intermetallic AgScCdAl in Pmmm | PET-MAD-S 1.6 (machine-learned potential) | V/N: 19.2 Å³ per atom
intermetallic W<sub>2</sub>Ru<sub>3</sub>Ni in P1 | hybrid DFT (HSE06) | V/N: 13.8 Å³ per atom
Ag4Al7 in C2/m | DFT (PBEsol) | V/N: 16.2 Å³ per atom
Ca4O3F2 in C2/m | DFT (r2SCAN) | V/N: 15.3 Å³ per atom